Calculated properties

ωB97M-V/SMD//B3LYP-D4 with 12 explicit outer waters plus a DLPNO-CCSD(T) correction found without them predicts that the conversion of [TaF5(H2O)2] to [TaF6]⁻ in water by uptake of one F⁻ ion and loss of 2 H2O (remark: the same calculation in ωB97M-V/SMD missed its lab check; the method's mean absolute error on like measurements is 2.3 log units) has a log10 of the stability constant at 25 °C of 7.7.
PBE0-D3(BJ)/SMD//B3LYP-D4 with no outer waters predicts that the complexation equilibrium [Ni(H2O)6]²⁺ + F⁻ ⇌ [NiF(H2O)5]⁺ + H2O in water (remark: the same calculation in ωB97M-V/SMD missed its lab check; the method's mean absolute error on like measurements is 8.8 log units) has a log10 of the stability constant at 25 °C of 12.9.
ωB97M-V/SMD//B3LYP-D4 with 12 explicit outer waters gives the reaction [CeF2(H2O)6]⁺ + F⁻ ⇌ [CeF3(H2O)3] + 3 H2O in aqueous solution (remark: this method missed its lab check; the method's mean absolute error on like measurements is 1.8 log units) a log10 of the stability constant at 25 °C of -5.5 and a ΔrG° at 25 °C of 31.6 kJ mol⁻¹.
r2SCAN-D4/SMD//B3LYP-D4 with 12 explicit outer waters gives the aqueous equilibrium [Cu(H2O)6]²⁺ + C7H4O3²⁻ ⇌ [Cu(C7H4O3)(H2O)4] + 2 H2O (ligand, in any protonation state: salicylate) (remark: the same calculation in ωB97M-V/SMD missed its lab check; the method's mean absolute error on like measurements is 1.9 log units) a log10 of the stability constant at 25 °C of 15.2.
r2SCAN-D4/SMD//B3LYP-D4 with no outer waters gives the replacement of H2O in [PtCl4(H2O)2] by Cl⁻ to form [PtCl5(H2O)]⁻ in aqueous solution (remark: the same calculation in ωB97M-V/SMD missed its lab check; the method's mean absolute error on like measurements is 8.8 log units) a log10 of the stability constant at 25 °C of 13.4.
r2SCAN-D4/SMD//B3LYP-D4 with 12 explicit outer waters gives the ligand-exchange reaction [Cu(H2O)4]⁺ + C3H10N2 → [Cu(C3H10N2)(H2O)]⁺ + 3 H2O in aqueous solution (ligand, in any protonation state: 1,3-diaminopropane) (remark: the same calculation in ωB97M-V/SMD missed its lab check; the method's mean absolute error on like measurements is 1.9 log units) a log10 of the stability constant at 25 °C of 8.2.
PBE0-D3(BJ)/SMD//B3LYP-D4 with no outer waters gives the aqueous complexation reaction [Hg(H2O)6]2+ + C3H4N2 = [Hg(C3H4N2)(H2O)5]2+ + H2O (ligand, in any protonation state: pyrazole) (remark: the same calculation in ωB97M-V/SMD missed its lab check; the method's mean absolute error on like measurements is 8.8 log units) a log10 of the stability constant at 25 °C of 5.8.
LC-ωPBE-D3(BJ)/SMD//B3LYP-D4 with no outer waters gives the conversion of [SnCl2(H2O)2] to [SnCl3]⁻ in water by uptake of one Cl⁻ ion and loss of 2 H2O (remark: the same calculation in ωB97M-V/SMD missed its lab check; the method's mean absolute error on like measurements is 8.8 log units) a log10 of the stability constant at 25 °C of 10.2.
LC-ωPBE-D3(BJ)/SMD//B3LYP-D4 with no outer waters predicts that the aqueous equilibrium [ZnF3(H2O)2]⁻ + F⁻ ⇌ [ZnF4]²⁻ + 2 H2O (remark: the same calculation in ωB97M-V/SMD missed its lab check; the method's mean absolute error on like measurements is 8.8 log units) has a log10 of the stability constant at 25 °C of 12.0.
r2SCAN-D4/SMD//B3LYP-D4 with 12 explicit outer waters gives the aqueous equilibrium [Mg(H2O)6]²⁺ + NO3⁻ ⇌ [Mg(NO3)(H2O)5]⁺ + H2O (ligand, in any protonation state: nitrate) (remark: the same calculation in ωB97M-V/SMD missed its lab check; the method's mean absolute error on like measurements is 1.9 log units) a log10 of the stability constant at 25 °C of -0.1.
ωB97M-V/SMD//B3LYP-D4 with 12 explicit outer waters gives the aqueous-phase ligand exchange [Ag(CN)(H2O)] + CN⁻ ⇌ [Ag(CN)2]⁻ + H2O (ligand, in any protonation state: cyanide) (remark: this method missed its lab check; the method's mean absolute error on like measurements is 1.8 log units) a log10 of the stability constant at 25 °C of 10.0 and a ΔrG° at 25 °C of -57.0 kJ mol⁻¹.
ωB97M-V/SMD//B3LYP-D4 with 12 explicit outer waters plus a DLPNO-CCSD(T) correction found without them gives the reaction [Hg(NH3)4]²⁺ + NH3 ⇌ [Hg(NH3)5]²⁺ in aqueous solution (remark: the same calculation in ωB97M-V/SMD missed its lab check; the method's mean absolute error on like measurements is 2.3 log units) a log10 of the stability constant at 25 °C of -1.4.
ωB97M-V/C-PCM//B3LYP-D4 with no outer waters gives the formation of [Ir(NH3)(H2O)5]³⁺ from [Ir(H2O)6]³⁺ and NH3 in water with loss of H2O (remark: the same calculation in ωB97M-V/SMD missed its lab check) a log10 of the stability constant at 25 °C of 17.0.
LC-ωPBE-D3(BJ)/SMD//B3LYP-D4 with no outer waters predicts that the aqueous equilibrium [Mn(H2O)6]³⁺ + F⁻ ⇌ [MnF(H2O)5]²⁺ + H2O (remark: the same calculation in ωB97M-V/SMD missed its lab check; the method's mean absolute error on like measurements is 8.8 log units) has a log10 of the stability constant at 25 °C of 28.6.
r2SCAN-D4/SMD//B3LYP-D4 with no outer waters gives the reaction [Ru(NO3)2(H2O)4]⁺ + NO3⁻ ⇌ [Ru(NO3)3(H2O)3] + H2O in water (ligand, in any protonation state: nitrate) (remark: the same calculation in ωB97M-V/SMD missed its lab check; the method's mean absolute error on like measurements is 8.8 log units) a log10 of the stability constant at 25 °C of 5.1.
ωB97M-V/SMD//B3LYP-D4 with 12 explicit outer waters gives the aqueous equilibrium [Al(H2O)6]³⁺ + C6H5O3⁻ ⇌ [Al(C6H5O3)(H2O)4]²⁺ + 2 H2O (ligand, in any protonation state: maltolate) (remark: this method missed its lab check; the method's mean absolute error on like measurements is 1.8 log units) a log10 of the stability constant at 25 °C of 12.6 and a ΔrG° at 25 °C of -71.7 kJ mol⁻¹.
r2SCAN-D4/SMD//B3LYP-D4 with 12 explicit outer waters predicts that the aqueous equilibrium [Bi(H2O)8]³⁺ + C6H5O7³⁻ ⇌ [Bi(C6H5O7)(H2O)4] + 4 H2O (ligand, in any protonation state: citrate) (remark: the same calculation in ωB97M-V/SMD missed its lab check; the method's mean absolute error on like measurements is 1.9 log units) has a log10 of the stability constant at 25 °C of 19.0.
PBE0-D3(BJ)/SMD//B3LYP-D4 with no outer waters gives the formation of [Co(C2H3N3)(H2O)5]³⁺ from [Co(H2O)6]³⁺ and C2H3N3 in water with loss of H2O (ligand, in any protonation state: 1,2,4-triazole) (remark: the same calculation in ωB97M-V/SMD missed its lab check; the method's mean absolute error on like measurements is 8.8 log units) a log10 of the stability constant at 25 °C of 8.4.
r2SCAN-D4/SMD//B3LYP-D4 with 12 explicit outer waters gives the aqueous-phase ligand exchange [Cu(NO3)(H2O)3] + NO3⁻ ⇌ [Cu(NO3)2(H2O)2]⁻ + H2O (ligand, in any protonation state: nitrate) (remark: the same calculation in ωB97M-V/SMD missed its lab check; the method's mean absolute error on like measurements is 1.9 log units) a log10 of the stability constant at 25 °C of 0.0.
r2SCAN-D4/SMD//B3LYP-D4 with no outer waters predicts that aqueous complex formation ([Zn(H2O)6]^2+ + C2H3O2^- = [Zn(C2H3O2)(H2O)5]^+ + H2O) (ligand, in any protonation state: acetate) (remark: the same calculation in ωB97M-V/SMD missed its lab check; the method's mean absolute error on like measurements is 8.8 log units) has a log10 of the stability constant at 25 °C of 7.9.
LC-ωPBE-D3(BJ)/SMD//B3LYP-D4 with no outer waters gives the aqueous complexation reaction [Zn(H2O)6]2+ + C2H3N3 = [Zn(C2H3N3)(H2O)5]2+ + H2O (ligand, in any protonation state: 1,2,3-triazole) (remark: the same calculation in ωB97M-V/SMD missed its lab check; the method's mean absolute error on like measurements is 8.8 log units) a log10 of the stability constant at 25 °C of 1.1.
LC-ωPBE-D3(BJ)/SMD//B3LYP-D4 with no outer waters gives the reaction [Pb(NH3)5]²⁺ + NH3 ⇌ [Pb(NH3)6]²⁺ in aqueous solution (remark: the same calculation in ωB97M-V/SMD missed its lab check; the method's mean absolute error on like measurements is 8.8 log units) a log10 of the stability constant at 25 °C of -2.9.
r2SCAN-D4/SMD//B3LYP-D4 with 12 explicit outer waters gives the aqueous equilibrium [Fe(H2O)6]³⁺ + C10H12N2O8⁴⁻ ⇌ [Fe(C10H12N2O8)(H2O)]⁻ + 5 H2O (ligand, in any protonation state: ethylenediaminetetraacetate) (remark: the same calculation in ωB97M-V/SMD missed its lab check; the method's mean absolute error on like measurements is 1.9 log units; a ligand is largely a radical, so the oxidation state is only formal) a log10 of the stability constant at 25 °C of 46.9.
PBE0-D3(BJ)/SMD//B3LYP-D4 with no outer waters gives the formation of [Bi(C3H4N2)(H2O)7]³⁺ from [Bi(H2O)8]³⁺ and C3H4N2 in water with loss of H2O (ligand, in any protonation state: pyrazole) (remark: the same calculation in ωB97M-V/SMD missed its lab check; the method's mean absolute error on like measurements is 8.8 log units) a log10 of the stability constant at 25 °C of 1.6.
ωB97M-V/SMD//B3LYP-D4 with 12 explicit outer waters plus a DLPNO-CCSD(T) correction found without them predicts that the aqueous equilibrium [Ti(H2O)7]⁴⁺ + F⁻ ⇌ [TiF(H2O)5]³⁺ + 2 H2O (remark: the same calculation in ωB97M-V/SMD missed its lab check; the method's mean absolute error on like measurements is 2.3 log units) has a log10 of the stability constant at 25 °C of 20.8.
ωB97M-V/SMD//B3LYP-D4 with no outer waters gives the aqueous complexation reaction [Mn(H2O)6]³⁺ + Cl⁻ = [MnCl(H2O)5]²⁺ + H2O (remark: this method missed its lab check; the method's mean absolute error on like measurements is 8.1 log units) a log10 of the stability constant at 25 °C of 16.2 and a ΔrG° at 25 °C of -92.5 kJ mol⁻¹.
PBE0-D3(BJ)/SMD//B3LYP-D4 with no outer waters predicts that aqueous complex formation ([In(CH3N5)(OH)(H2O)4]^2+ + CH2N5^- = [In(CH2N5)(CH3N5)(OH)(H2O)3]^+ + H2O) (ligand, in any protonation state: 5-aminotetrazolate) (remark: the same calculation in ωB97M-V/SMD missed its lab check; the method's mean absolute error on like measurements is 8.8 log units) has a log10 of the stability constant at 25 °C of 7.6.
ωB97M-V/SMD//B3LYP-D4 with 12 explicit outer waters plus a DLPNO-CCSD(T) correction found without them gives the complexation reaction [Al(H2O)6]³⁺ + C4H4O6²⁻ = [Al(C4H4O6)(H2O)4]⁺ + 2 H2O in water (ligand, in any protonation state: L-tartrate) (remark: the same calculation in ωB97M-V/SMD missed its lab check; the method's mean absolute error on like measurements is 2.3 log units) a log10 of the stability constant at 25 °C of 8.2.
PBE0-D3(BJ)/SMD//B3LYP-D4 with 12 explicit outer waters gives the aqueous-phase ligand exchange [Ni(NO3)2(H2O)4] + NO3⁻ ⇌ [Ni(NO3)3(H2O)3]⁻ + H2O (ligand, in any protonation state: nitrate) (remark: the same calculation in ωB97M-V/SMD missed its lab check; the method's mean absolute error on like measurements is 2.2 log units) a log10 of the stability constant at 25 °C of -1.5.
ωB97M-V/SMD//B3LYP-D4 with no outer waters predicts that the aqueous equilibrium [Zn(C6H4O2)(H2O)4] + C6H4O2²⁻ ⇌ [Zn(C6H4O2)2]²⁻ + 4 H2O (ligand, in any protonation state: catecholate) (remark: this method missed its lab check; the method's mean absolute error on like measurements is 8.1 log units) has a log10 of the stability constant at 25 °C of 23.3 and a ΔrG° at 25 °C of -133.0 kJ mol⁻¹.
PBE0-D3(BJ)/SMD//B3LYP-D4 with no outer waters gives the aqueous equilibrium [GaF5]²⁻ + F⁻ ⇌ [GaF6]³⁻ (remark: the same calculation in ωB97M-V/SMD missed its lab check; the method's mean absolute error on like measurements is 8.8 log units) a log10 of the stability constant at 25 °C of 2.5.
ωB97M-V/SMD//B3LYP-D4 with no outer waters predicts that the aqueous complexation of [Co(C2H8N2)(H2O)4]²⁺ by C2H8N2 yielding [Co(C2H8N2)2(H2O)2]²⁺ + 2 H2O (ligand, in any protonation state: ethylenediamine) (remark: this method missed its lab check; the method's mean absolute error on like measurements is 8.1 log units) has a log10 of the stability constant at 25 °C of 9.7 and a ΔrG° at 25 °C of -55.3 kJ mol⁻¹.